DFT results

Within r²SCAN molecular dynamics, the recoil ejection of Cl from the surface of initially bare TiN(111), ending in Ti, then modified (N replaced by 3 Cl: 3.2 per nm²) (kick along the outward normal to the Cl atom, which has 3 Cl-Ti bonds to the surface and is outermost, 0.93 nm² cell at 0 K, one trajectory after a recoil of 5.047 eV) is found to have a kinetic energy of the Cl along the normal (at 10.07 fs) of 4.35 eV, a kinetic energy of the Cl along the normal (at 21.82 fs) of 3.28 eV, a kinetic energy of the Cl along the normal (at 35.43 fs) of 2.42 eV, a kinetic energy of the Cl along the normal (at 48.54 fs) of 1.84 eV, a kinetic energy of the Cl along the normal (at 65.38 fs) of 1.35 eV and a kinetic energy of the Cl along the normal (at 85.03 fs) of 1.06 eV.
The recoil ejection of Cl from the surface of a-InGaZnO4 dosed with 3.4 HCl per nm², starting from the bare surface (4.921 eV Cl recoil perpendicular to and away from the surface, site 0.01 Å below the outermost atom, 1 Cl–In surface bond, cell area 1.16 nm², 0 K, one run) was studied in r²SCAN molecular dynamics (remark: the fragment may still share charge with the slab where its flight was stopped; a learned potential made the glass), where its kinetic energy of the Cl along the normal (at 10.3 fs) equals 4.34 eV, its kinetic energy of the Cl along the normal (at 20.8 fs) equals 3.45 eV, its kinetic energy of the Cl along the normal (at 34.3 fs) equals 2.57 eV, its kinetic energy of the Cl along the normal (at 47.8 fs) equals 1.98 eV, its kinetic energy of the Cl along the normal (at 64.3 fs) equals 1.52 eV and its kinetic energy of the Cl along the normal (at 82.3 fs) equals 1.23 eV.
Within r²SCAN molecular dynamics, the recoil ejection of Cl from the surface of Cl-terminated Si(111) (one Cl per surface Si atom) (outermost Cl held by 1 Cl-Si bond to the surface, knocked at 50° to the outward normal with a random open azimuth, 6.139 eV recoil, single trajectory, 1.15 nm² slab cell, 0 K) is found to have a kinetic energy of the Cl along the normal (at 16.07 fs) of 1.44 eV, a kinetic energy of the Cl along the normal (at 39.5 fs) of 0.53 eV, a kinetic energy of the Cl along the normal (at 69.51 fs) of 0.53 eV, a kinetic energy of the Cl along the normal (at 100.42 fs) of 0.54 eV, a kinetic energy of the Cl along the normal (at 128.14 fs) of 0.52 eV and a kinetic energy of the Cl along the normal (at 155.96 fs) of 0.49 eV.